First-principles data

hexagonal La<sub>2</sub>O<sub>3</sub>, Hf<sub>La</sub>-O<sub>i</sub> pair, charge 0, spin 1/2, about Cs symmetry, nucleus: La with 7 O at 2.28 to 2.78 Å, 5.49 Å from the atom with the most spin
functional: DD-PBE0 on HSE06 geometries
remark: this charge is never the stable one; the isotropic part lacks core polarization
A<sub>iso</sub>(¹³⁹La): 4.20 MHz
anisotropic ¹³⁹La hyperfine coupling constant b (A∥ = a + 2b): 0.61 MHz